formula; case; theory; remark; result
a single Ir adatom on Rh(111) under 3% of biaxial tension; -; RPBE; "the same calculation in r2SCAN+rVV10 missed its lab check on metal adatoms; functionals disagree on its spin"; adsorption energy referenced to the isolated gas-phase atom (negative if bound) -4.795 eV
neutral Ar atom interacting with a neutral I atom in vacuum; state: lowest found, energy reference: free atoms; scalar-relativistic MP2; not checked against measurements; "interaction energy at a separation of 2.6 Å 0.691 eV; interaction energy at a separation of 2.8 Å 0.311 eV; interaction energy at a separation of 3 Å 0.122 eV; interaction energy at a separation of 3.25 Å 0.017 eV; interaction energy at a separation of 3.5 Å -0.019 eV"
gas-phase dissociation GaMe(NMe2)2 → Ga(NMe2)2 + CH3; -; B2GP-PLYP-D3(BJ)//ωB97X-D3(BJ); not checked against measurements; energy required to break the bond at T = 0 K 3.23 eV
B1-MgO/B1-BeO (111) superlattice; 1 and 1 cation planes in turn, stress-free, space group R32; DFT (LDA); "not checked against measurements; the rock-salt cell is probably only metastable; the structure is a saddle, not a minimum"; calculated E_gap 5.80 eV
shorted metal-ferroelectric-metal structure of Pca2_1 Hf0.5Zr0.5O2(001) with W(110) as top and bottom electrodes; 8 cation planes thick, ordered alloy, at -2% biaxial strain, bcc W strained to fit the film, abrupt single-domain model, polarization counted from cubic fluorite, planes counted from the interface that the polarization points away from; r2SCAN+rVV10; not checked against measurements; "DOS(E_F) of cation plane 7 0.0068 per eV per cation; DOS(E_F) of cation plane 8 0.20 per eV per cation"
gaseous WF5(OiPr); name: pentafluoro(isopropoxo)tungsten; ωB97X-D3(BJ); -; "W partial atomic charge (Hirshfeld) 0.93 e; least positive Hirshfeld charge at a single F center -0.20 e; most positive Hirshfeld charge on a single F atom -0.19 e; q_Hirshfeld(OiPr) 0.06 e"
Cu(111) (bare) versus SiOCH, represented by methylated amorphous SiO2 with 2.8 Si–CH3 and 1.4 OH per nm²; "initial uptake of HfCl4 after the inhibitor (dimethylamino)trimethylsilane (100 Pa; a layer with a one-molecule gap in each cell wherever it stays, which leaves SiOCH with none), precursor partial pressure 10 Pa"; transition-state theory on r2SCAN+rVV10 (no better than guessing on published processes); "this method missed its lab check on sticking probabilities; first steps on ideal surfaces, not a film's selectivity; one patch of a glass that a learned potential made; the limits are for a further step that takes 1 s or no time; the slab may have a lower form; this approach missed its lab check on selectivity"; "log10 uptake-rate ratio, Cu(111) over SiOCH, at 150 °C (lower bound) -2.3; log10 uptake-rate ratio, Cu(111) over SiOCH, at 250 °C (lower bound) -4.2; log10 uptake-rate ratio, Cu(111) over SiOCH, at 350 °C (lower bound) -5.4; upper estimate of log10 of the uptake rate on Cu(111) relative to SiOCH at 150 °C 0.7; upper estimate of log10 of the uptake rate on Cu(111) relative to SiOCH at 250 °C 1.4; upper estimate of log10 of the uptake rate on Cu(111) relative to SiOCH at 350 °C 1.8"
non-crystalline Ga-Zn oxide of metal composition Ga:Zn = 1:1; "Ga atom (neighbours O at 1.81, 1.83, 1.85 and 1.92 Å; nearest metal Zn at 2.78 Å; 3.01 Å from the defect) at interstitial H (charge 0; as H on metal; nearest metals Zn at 1.7 Å, Zn at 2.0 Å, Ga at 3.0 Å, Ga at 3.1 Å and Ga at 3.1 Å)"; HSE06 on r2SCAN geometries; "a learned potential made the glass; this form is never the stable one in HSE06"; "integrated s spin density within the atom's PAW sphere -0.001 electrons; l = 1 projected spin population in the atom's PAW augmentation sphere -0.002 electrons; d-orbital spin population in the atom's PAW sphere 0.001 electrons"
shorted metal-ferroelectric-metal structure of Pca2_1 Hf0.5Zr0.5O2(001) with Mo(110) as top and bottom electrodes; 8 cation planes thick, ordered alloy, bcc Mo strained to fit the film, abrupt single-domain model, polarization counted from cubic fluorite, with Ta in place of all the outermost cations and 1/2 O added for each outermost cation at its top interface, at the bottom electrode; LDA on r2SCAN+rVV10 geometries; "the same calculation in r2SCAN+rVV10 missed its lab check; includes any change in the interface's bonding"; ferroelectric modulation of the electron barrier height (polarisation away from minus towards the electrode) 0.16 eV
polar o-Hf0.5Zr0.5O2 with 6.25% of the cations replaced by Fe and 1.56% of the O sites left vacant as compensation; fully relaxed, one Hf15Zr15Fe2O63 special quasirandom structure (SQS), single-domain, x_1 along the long axis and x_3 along P, with P referenced to fluorite; DFT (r2SCAN); not checked against measurements; "piezoelectric stress coefficient e33 -1.56 C/m²; piezoelectric stress coefficient e31 -2.35 C/m²; piezoelectric stress coefficient e32 -1.88 C/m²; piezoelectric stress coefficient e15 -0.34 C/m²; piezoelectric stress coefficient e24 0.65 C/m²"
a free-standing (001) film of 6 cation layers cut from anatase (I41/amd) TiO2; 2×2 cell, with 1 NH3 taken up on each face per 57 Å² cell; one-shot HSE06 on r2SCAN+rVV10 orbitals and geometries; "not checked against measurements; sensitive to the arrangement of H"; ionization potential change ΔI compared with the bare slab (bulk valence band top to vacuum level, both faces averaged) 0.89 eV
(Al, Ta) co-doped rutile TiO2 with 1 Al and 1 Ta on Ti sites in 8 formula units; lowest-energy configuration found, (101) film coherently strained to MoO2, space group P1; r2SCAN+rVV10; "not checked against measurements; for one orientation of the dopants"; "mean bond distance around Ti 1.950 angstrom; shortest Ti bond length 1.782 angstrom; ECN of Ti 5.3; Δr_max(Ti) from the ideal site 0.23 angstrom; mean bond distance around Al 1.938 angstrom; shortest Al bond length 1.881 angstrom"
second intermediate in the aqueous cleavage of the Si-Si bond of SiH2(SiH3)-SiH3 (a cluster model of silicon) by OH⁻ with N(CH3)4⁺; "3 further explicit waters, etchant at 1 mol/L, its parts already together, associative path; at this point: with the bond broken and a new group on the center"; ωB97M-V/SMD//B3LYP-D4; -; "intrinsic atomic orbital partial charge on the central silicon atom 0.82 e; leaving-silicon IAO charge -0.22 e; Si-O WBO (newly formed bond) 0.75"
polar orthorhombic (Pca21) Hf0.5Zr0.5O2 with Pb on 9.38% of the cation sites and compensating vacancies on 4.69% of the O sites; stress-free, one quasi-random Zr15Hf14Pb3O61 cell; hybrid DFT (HSE06); not checked against measurements; average ion-clamped dielectric constant ε_∞ 4.67
InAs (F-43m) at 6.25% Te occupancy of the As site (1.1×10²¹ Te atoms per cm³); non-SOC calculation, ordered array of charge-neutral dopants, undoped r2SCAN+rVV10 cell parameters; DFT (r2SCAN); the same calculation in HSE06 missed its lab check; calculated change in E_g on adding as many electrons to the undoped host in jellium -0.015 eV
N-doped m-Hf0.5Zr0.5O2 (P21/c), 3.12% of anion sites substituted, with 1.56% compensating O vacancies; epitaxial constraint: polar phase (001), biaxial strain +2%, orientation of lowest energy for this phase, 1 SQS, Hf16Zr16O61N2; r2SCAN+rVV10; not checked against measurements; "mean static dielectric constant at fixed strain 18.4; out-of-plane static dielectric constant at constant strain, long and twofold axes lying in the film plane 20.3; average ion-clamped dielectric constant ε_∞ 4.79; smallest principal component of the clamped static dielectric tensor 15.8; ε_2^S (static, ε_1^S ≤ ε_2^S ≤ ε_3^S, principal values) 18.9; largest eigenvalue of the static dielectric tensor at fixed strain 20.4"
a-InGaZnO4 model prepared by cooling at 3 K/ps; "Ga atom (bonded to 5 O; to 4 O without the defect; 3.60 Å from the defect) at an O vacancy (charge 0; the missing O was bonded to 2 Ga and 1 Zn; nearest metals Zn at 1.4 Å, Ga at 1.6 Å, Ga at 2.6 Å, Ga at 3.2 Å and Zn at 3.5 Å)"; HSE06 on r2SCAN geometries; "such values missed their lab check; a learned potential made the glass"; nuclear quadrupole coupling constant C_Q of ⁷¹Ga 19.3 MHz
gas-phase dissociative electron attachment e⁻ + BMe2(O2CH) → BMe2⁻ + O2CH; -; PBE0-D3(BJ)//ωB97X-D3(BJ); not checked against measurements; thermodynamic threshold (T = 0 K) 5.58 eV
monoclinic gallium oxide; Al_Ga-v_Ga, charge -3, on the Ga site with 4 O at 1.84 to 1.87 Å, atom: Al with 6 O at 1.87 to 1.95 Å, part of the defect; PBEsol ΔSCF on r2SCAN geometries; such values missed their lab check, which had only other elements; Al 2p core-level shift with respect to Al_Ga in the 0 charge state -1.86 eV
β-Si3N4(0001) with surface group densities of 6.0 nm⁻² for OH and 6.0 nm⁻² for NH; "etch step (*N)SiF3 + HF(g) + H2O(g) → *NH + H2O(g) + SiF4(g) (HF breaking the last Si-N back bond, with H2O as the proton's relay; once the site has reacted with 2 HF), 1.50 nm² supercell"; HSE06-D3(BJ)//r2SCAN+rVV10; "not checked against measurements; the surface is metastable, as it has a lower form"; "combined adsorption energy E_ads of both molecules in the pre-reaction complex (negative if favourable) -1.18 eV; energy of reaction for infinitely separated reactants and products -0.78 eV; energy of reaction from infinitely separated reactants to surface-bound products prior to desorption -1.64 eV; energy change on desorption of both gaseous product molecules 0.86 eV"
bare Cu(111) surface; ordered monolayer of the carboxylic acid C5H10O2 (R-COOH → RCOO* + ½ H2, R = butyl), 1-molecule cell, 4.55 molecules/nm²; optB88-vdW on rev-vdW-DF2 geometries; "this kind of calculation missed its lab check; such changes were mostly too negative; noisy by about 0.05 eV"; work function change upon coating -1.07 eV
single Ru interstitial in H-free a-SiOC containing 9% C; in the -1 charge state, mean over the most stable site of each cell; DFT (r2SCAN); the glass is a bond-switching model; "net Bader charge of Ru -0.62 e; total magnetic moment 1 μB"
gaseous 1,3-C4H6; name: 1,3-butadiene; r2SCAN-D4//ωB97X-D3(BJ); this method's mean absolute error is over its lab check's limit; vertical IE 8.85 eV
Mo(110) slab with a p(2×1) array of O adatoms in threefold-coordinated hollows (½ monolayer); "C atom (bonded to 2 H, C and Al; C-C 1.53 Å, C-Al 1.97 Å) of intact adsorbed AlEt3, coverage 0.89 × 10¹⁴ cm⁻²"; r2SCAN ΔSCF on r2SCAN+rVV10 geometries; "not checked against measurements; at best metastable, as a reacted form is lower"; "core-level C 1s binding-energy shift (relative to C bonded to 2 H, C and Al in gaseous AlEt3, after adding the adsorbate-free surface's work function) -1.10 eV; initial-state part of the C 1s shift (relative to C bonded to 2 H, C and Al in gaseous AlEt3, after adding the adsorbate-free surface's work function) 0.50 eV; final-state (screening) part of the C 1s shift (relative to C bonded to 2 H, C and Al in gaseous AlEt3, after adding the adsorbate-free surface's work function) -1.60 eV"